First-principles data

compound; symmetry; functional; remark; result
monoclinic Cs₂LaBiSe₄; #10; DFT-PBEsol; -; "mh* (harmonic average over directions) 0.511 m_e; Hill shear modulus 18.53 GPa; polycrystalline Young's modulus (Hill) 47.21 GPa; νH 0.274; vL (polycrystal) 3.237 km s⁻¹"
cubic Ba₂MgSeO₆; #225; mBEEF; doubtful; mh* (harmonic average over directions) 1.465 m_e
tetragonal Rb₂Sc₂F₄Br₃Cl; #107; DFT-HSE06; -; "mh* (harmonic average over directions) 1.540 m_e; Hill shear modulus 21.96 GPa; polycrystalline Young's modulus (Hill) 55.84 GPa; max. Γ phonon freq. (computed cell) 549.9 cm-1; RbScF₂Cl₂–RbScF₂Br₂ mixing energy (P4/mmm endmembers as reference) 1.916 meV/atom; νH 0.272"
trigonal Cd₃Mg₃S₄Te₂; #156; DFT-PBEsol; -; "mh* (harmonic average over directions) 0.439 m_e; Hill shear modulus 15.36 GPa; polycrystalline Young's modulus (Hill) 41.80 GPa; elastic stiffness constant C11 72.20 GPa; elastic stiffness constant C12 41.81 GPa"
rhombohedral BaPbTe₂; #166; GLLB-SC; -; mh* (harmonic average over directions) 0.488 m_e
triclinic Ca₄ZnHg₃As₄; #1; DFT-r2SCAN; -; "mh* (harmonic average over directions) 0.426 m_e; max. Γ phonon freq. (computed cell) 213.9 cm-1; CaZnAs–CaHgAs mixing energy (C2/m endmembers as reference) -10.26 meV/atom"
trigonal CsPbInCl₆; #149; DFT-PBEsol; doubtful: two programs disagree under PBEsol; mh* (harmonic average over directions) 7.928 m_e
orthorhombic KRb₃Sr₄Bi₂As₂; #44; DFT-PBEsol; -; "mh* (harmonic average over directions) 0.858 m_e; max. Γ phonon freq. (computed cell) 156.2 cm-1; KRb₃Sr₄Bi₄–KRb₃Sr₄As₄ mixing energy (I4mm endmembers as reference) 7.793 meV/atom"
monoclinic Ge₂TeS₂; #9; DFT-HSE06; -; "mh* (harmonic average over directions) 1.115 m_e; Hill shear modulus 4.80 GPa; polycrystalline Young's modulus (Hill) 11.68 GPa; νH 0.218; vL (polycrystal) 2.078 km s⁻¹; transverse sound velocity vt of the polycrystalline aggregate 1.248 km s⁻¹"
orthorhombic LuCuOS; #67; r2SCAN+D3(BJ); -; mh* (harmonic average over directions) 0.479 m_e
monoclinic Sr₅MgSe₅S; #8; DFT-r2SCAN; -; "mh* (harmonic average over directions) 0.481 m_e; max. Γ phonon freq. (computed cell) 216.3 cm-1; Sr₅MgS₆–Sr₅MgSe₆ mixing energy (C2/m endmembers as reference) 4.586 meV/atom"
rhombohedral MgPb₃Se₃Te; #160; r2SCAN+SOC; -; mh* (harmonic average over directions) 0.759 m_e
tetragonal Au₂MnGeS₄; #82; r2SCAN+rVV10; -; "mh* (harmonic average over directions) 0.571 m_e; maximum site-projected spin moment 4.263 μB"
orthorhombic La₂S₂Se; #71; DFT-r2SCAN; -; mh* (harmonic average over directions) 0.688 m_e
rhombohedral Sr₃Zn₃Bi₂AsH₃; #146; r2SCAN+SOC; -; "mh* (harmonic average over directions) 0.101 m_e; SrZnBiH–SrZnAsH mixing energy (P3m1 endmembers as reference) 6.905 meV/atom"
Nb2MoO8; Cm; DFT-r2SCAN; -; "mh* (harmonic average over directions) 2.031 m_e; max. Γ phonon freq. (computed cell) 955.8 cm-1"
monoclinic HfZrNiS₄; #8; DFT-r2SCAN; doubtful: the gap is so narrow that the bands may be inverted; mh* (harmonic average over directions) 0.438 m_e
Al4PAs3; P-4m2; MN15-L; -; mh* (harmonic average over directions) 0.368 m_e
trigonal LiInS₂; #156; DFT-PBEsol; -; "mh* (harmonic average over directions) 0.647 m_e; Hill shear modulus 14.90 GPa; polycrystalline Young's modulus (Hill) 40.77 GPa; elastic stiffness constant C11 99.01 GPa; elastic stiffness constant C12 42.07 GPa"
tetragonal LiAgCl₂; #115; AM05; -; "mh* (harmonic average over directions) 1.643 m_e; Hill shear modulus 5.96 GPa; polycrystalline Young's modulus (Hill) 16.65 GPa; elastic stiffness constant C11 35.68 GPa; elastic stiffness constant C12 19.73 GPa"
orthorhombic W₂S₃Te; #44; vdW-DF-C09; -; mh* (harmonic average over directions) 1.639 m_e
BeZnSn2As4; I-4; DFT (LDA); doubtful: the gap is so narrow that the bands may be inverted; mh* (harmonic average over directions) 0.058 m_e
rhombohedral CaMgTe₂; #166; DFT-PBEsol; -; "mh* (harmonic average over directions) 0.321 m_e; Hill shear modulus 26.63 GPa; polycrystalline Young's modulus (Hill) 66.76 GPa; elastic stiffness constant C11 78.46 GPa; elastic stiffness constant C12 26.57 GPa"
monoclinic Na₂SnCl₄F₂; #12; DFT-r2SCAN; doubtful; mh* (harmonic average over directions) 2.127 m_e